First-principles data

## Sc6CP2 (space group P21/c)
r2SCAN results
PDOS(E$_{F}$) of scandium 3d orbitals per eV per atom of Sc: 0.67
PDOS(E$_{F}$) of carbon 2p orbitals per eV per atom of C: 0.076
PDOS(E$_{F}$) of phosphorus 3p orbitals per eV per atom of P: 0.047

## monoclinic Ta$_{4}$Ti$_{2}$C$_{3}$Sb$_{3}$ (space group C2/c)
r2SCAN results
occupation n_5s per Sb atom: 1.6
occupied Sb 5s band centre relative to E$_{F}$: -10.33 eV
occupation n_5p per Sb atom: 3.5
occupied Sb 5p band centre relative to E$_{F}$: -3.99 eV

## cubic Ni$_{7}$Ge (space group Fm$\bar{3}$m)
r2SCAN results
volume-normalised absorption cross-section of a small spherical particle in water over 400–700 nm: 16 μm²/μm³
volume-normalised absorption cross-section of a small spherical particle in water over 700–1350 nm: 3.4 μm²/μm³

## tetragonal AlIn$_{3}$Au$_{2}$ (space group P$\bar{4}$m2)
r2SCAN results
Fermi-level density of states g(E$_{F}$) in the presence of SOC: 0.32 per eV per atom

## monoclinic NbSnF$_{7}$ (space group P2$_{1}$/m)
r²SCAN+rVV10 results
effective mass of electrons in the layer plane: 6.7 mₑ
n-type DOS effective mass: 10 mₑ
conduction-band effective DOS at room temperature: 8.4e+20 cm^-3
energy of the next conduction band above the lowest one: 0.00 eV
effective mass of a hole (m*$_{h}$): 4.5 mₑ
hole effective mass parallel to the layers: 4.2 mₑ

## monoclinic Ag$_{2}$K$_{2}$TeO$_{6}$ (space group C2/m)
r2SCAN results
Ag spin moment magnitude (with SOC): 0.36 μB
O spin moment magnitude (with SOC): 0.14 μB

## orthorhombic WMnPb$_{2}$O$_{6}$ (space group Pnma)
r²SCAN+U results
electron effective mass along the b axis: 2.3 mₑ
electron m* (∥ c): 3.1 mₑ

## tetragonal Cu$_{2}$PtMn (space group P4/mmm)
r2SCAN results
first-neighbor distance r(Mn–Cu): 2.66 Å
first-neighbor distance r(Pt–Cu): 2.66 Å

## orthorhombic Co$_{2}$MoNb$_{3}$ (space group Fmm2)
r2SCAN results
ε$_{2}$ at 0.5 eV excluding the intraband (Drude) term: 118
ε$_{2}$ at 0.75 eV excluding the intraband (Drude) term: 71
ε$_{2}$ at 1 eV excluding the intraband (Drude) term: 57
ε$_{2}$ at 1.25 eV excluding the intraband (Drude) term: 47
ε$_{2}$ at 1.5 eV excluding the intraband (Drude) term: 44
ε$_{2}$ at 2 eV excluding the intraband (Drude) term: 34

## monoclinic Cr$_{3}$Se$_{2}$S$_{2}$ (space group C2/m)
r2SCAN results
unscreened plasma frequency: 1.57 eV
square root of the mean-square Fermi velocity: 3.02 ×10⁵ m/s
bulk resistivity × electron mean free path: 67.0 ×10⁻¹⁶ Ω m²
lowest free-carrier plasma energy: 1.10 eV
plasma frequency along the direction where it is highest: 1.78 eV
ρ × λ (best axis): 54.1 ×10⁻¹⁶ Ω m²

## CsTl2Bi (space group Pmmn)
r²SCAN+rVV10 results
optical dielectric constant (real part, 633 nm): 7.3
ε″(633 nm): 16

## Zr2Ti5Co2Zn (space group P4/mbm)
r2SCAN results
Fermi-level density of states: 1.06 per eV per atom

## triclinic Fe$_{4}$DyBaO$_{7}$ (space group P1)
r²SCAN+U results
opposite-spin valence band edge below the VBM: 0.22 eV
fully spin-polarised energy range at the bottom of the conduction band: 0.42 eV

## Ba2MgAg4Al3 (space group P-4m2)
r2SCAN results
first-neighbor distance r(Ag–Al): 2.68 Å
first-neighbor distance r(Mg–Ag): 2.77 Å
first-neighbor distance r(Ba–Ag): 3.53 Å

## tetragonal PtIr$_{2}$Hf (space group P4/mmm)
r2SCAN results
first-neighbor distance r(Hf–Ir): 2.79 Å
first-neighbor distance r(Ir–Pt): 2.79 Å

## monoclinic Li$_{3}$VH$_{2}$P$_{2}$O$_{9}$ (space group C2/m)
r²SCAN+U results
J$_{s}$: 0.14 T